Computed values

Q: What does r2SCAN+rVV10 give for a 3-atom Pt cluster on monolayer MoSe2 (lowest flat-lying form)?
A: The shortest Pt-Pt distance within the cluster is 2.55 Å, the shortest distance to a surface Se atom is 2.33 Å, the net Bader charge on the cluster is -0.21 e, the net Hirshfeld spin moment on the cluster is 1.8 μB and the adhesion energy against the free cluster frozen in this shape (positive if bound) is 2.82 eV.

Q: What does PBEsol give for a supported Pt_6 cluster on bare RuO2(110) (energetically best mounded or standing shape) (remark: the slab's magnetism may be an artefact)?
A: The shortest Pt-Pt distance within the cluster is 2.55 Å, the shortest distance to a surface O atom is 1.97 Å, the net Bader charge on the cluster is 0.88 e, the net Hirshfeld spin moment on the cluster is 0.0 μB and the adhesion energy against the free cluster frozen in this shape (positive if bound) is 9.94 eV.